DFT results

Crystal; System; Method; Mean Mg charge state from Bader partitioning, positive for electron loss [e]; Mean Hf charge state from Bader partitioning, positive for electron loss [e]; Mean Zr charge state from Bader partitioning, positive for electron loss [e]; Mean O charge state from Bader partitioning, positive for electron loss [e]
Hf0.75Zr0.25O2 in the tetragonal P42/nmc structure with Mg replacing 3.12% of the cations, charge-balanced by vacancies on 1.56% of the O sites; no applied stress, one SQS realization with cell contents Hf23Zr8MgO63; r²SCAN+rVV10; 1.77; 2.74; 2.70; -1.37